Computed values

Q: What does DFT-r2SCAN give for Cu2CdO4 [I41/a]?
A: The calculated band-gap energy is 0.6 eV.

Q: What does DFT-r2SCAN give for Cu3 O5 Sr2 [Cmmm]?
A: The net magnetic moment μ is 0.0 Bohr magnetons per atom.

Task: estimate the DFT-r2SCAN result for zircon-type samarium vanadate.
Answer: LTC in the direction of easiest heat flow at 300 K from the phonon Boltzmann equation at the r2SCAN level 10.43 W m⁻¹ K⁻¹

Task: estimate the r2SCAN+rVV10 result for Ga2 Ge1 Na2 S6 [Fdd2].
Answer: formation enthalpy -1.0 eV per atom